atomic I adsorbate/Ru(0001) system
functional: r2SCAN+rVV10//rev-vdW-DF2
remark: the same calculation in rev-vdW-DF2 missed its lab check
adsorbate binding energy (negative = attractive): -3.90 eV
ΔEf [HI(g)/H2(g) reference]: -2.81 eV

HCN* → CH* + N* on Al/Co-terminated CoAl(110)
functional: harmonic transition-state theory on optB88-vdW//rev-vdW-DF2
remark: the same calculation in rev-vdW-DF2 missed its lab check on barriers
log10 of the rate constant of the forward reaction in s⁻¹ at 200 °C: -2.9
log10 of the rate constant of the forward reaction in s⁻¹ at 300 °C: -0.1
log10 of the rate constant of the forward reaction in s⁻¹ at 400 °C: 1.9
log10 kb (s⁻¹ per site, unit coverages) at 300 °C: -0.4
base-10 logarithm of the reactive sticking coefficient at 300 °C: 0.0

a-InGaZnO4 obtained at a quenching rate of 270 K ps⁻¹, O atom (bonded to 1 Ga and 3 Zn; 3.68 Å from the defect) at interstitial H (charge +1; as a hydroxyl; nearest metals Ga at 2.5 Å, Ga at 2.6 Å, Ga at 2.7 Å, In at 2.8 Å and Zn at 2.8 Å)
functional: HSE06 on r2SCAN geometries
remark: such values missed their lab check; a learned potential made the glass
¹⁷O quadrupole coupling constant (C_Q): 2.59 MHz

amorphous SiO2 with 4.1 OH per nm², surface O atom (bonded to Si, and to Hf of the adsorbate; 0.7 Å below the adsorbate-free surface's top heavy atom) beside reacted Hf(OEt)4 (split into C6H15HfO3 (on O) and C2H5O (on Si)), coverage 0.34 per nm²
functional: r2SCAN+rVV10
remark: one small patch, and a learned potential made the glass; the surface is metastable, as it has a lower form; other products may be lower
bond length d(O-Si): 1.59 angstrom
bond length between surface O and adsorbate Hf: 2.01 angstrom

isolated Ru adatom on 2 ML of pseudomorphic Zn on Cu(111)
functional: DFT-PBEsol
remark: not checked against measurements; the adatom is metastable, as it's lower once it enters or rearranges the surface; functionals disagree on its spin; the added element's arrangement is assumed
ΔE_hop, easy direction: 0.852 eV

clean molybdenum (110) surface, ordered monolayer of the sulfonic acid C12H26O3S (R-SO3H → RSO3* + ½ H2, R = dodecyl), 3.58 × 10¹⁴ molecules/cm², 1 per cell
functional: r2SCAN+rVV10 on rev-vdW-DF2 geometries
remark: this kind of calculation missed its lab check; such changes were mostly too negative
ΔΦ: -2.84 eV

Mo(CO)6 on the fluorinated (001) surface of monoclinic HfO2 carrying 7.6 bridging F atoms per nm², 0.95 intact molecules per nm²
functional: HSE06-D3//r2SCAN+rVV10
remark: not checked against measurements; one of several forms of this termination; the surface is metastable, as it has a lower form
electronic adsorption energy ΔE_ads, exothermic negative: -1.01 eV

gas-phase DI process [ZnF2]2 + e⁻ → ZnF2 + ZnF2⁺ + 2 e⁻
functional: r2SCAN-D4//ωB97X-D3(BJ)
remark: not checked against measurements
0 K thermochemical limit for the reaction: 14.11 eV

Si(100)-(2×1), with one OH and one H on each dimer, and every OH on the same side of the row, reaction O-H* + O-Si(SiCl3)Cl2* → (O)2Si(SiCl3)Cl* + HCl (later ligand exchange; following O-H* + Si2Cl6 → O-Si(SiCl3)Cl2* + HCl; the grafted Si is bonded to one O of the surface; SiCl3 = trichlorosilyl), 1.18 nm² cell
functional: r2SCAN+rVV10
ΔE_ZPE of activation: -0.02 eV